Simulation summary

1. divanadium nitride [P-31m, #162], Al in solid solution, rich limits from the elemental reference phases or the onset of spontaneous vacancy formation, neglecting secondary compound phases: PBEsol on r2SCAN geometries (remark: the same calculation in r2SCAN missed its lab check) equilibrium activation energy Q for diffusion via V vacancies in the V-rich limit, measured from its lowest-energy site 5.58 eV, equilibrium activation energy Q for diffusion via V vacancies in the N-rich limit, measured from its lowest-energy site 3.89 eV